Computed values

formula & system & functional & remark & result \\
\hline
non-crystalline ZrO₂ & one H2 molecule, at rest in the deepest energy well of a single cell, centered 2.45 Å from the closest atom of the undisturbed matrix, with a closest contact of 2.38 Å between H and O & r²SCAN+rVV10 & a learned potential made the glass; for the intact gas, which may also react with the glass & molecular Bader charge -0.01 e; molecular bond distance d_mol 0.750 Å; maximum host-atom displacement 0.11 Å; glass-network distortion energy ΔE_dist 0.04 eV \\
lone Mn adatom on the bare (001) facet of tetragonal W₂N (isotypic with β-Mo₂N) & - & rev-vdW-DF2 & the same calculation in r2SCAN+rVV10 missed its lab check on metal adatoms; the surface is metastable, as it has a lower form; one such structure, met by chance & ΔE_ads relative to the free atom, after incorporation into or rearrangement of the surface -3.888 eV \\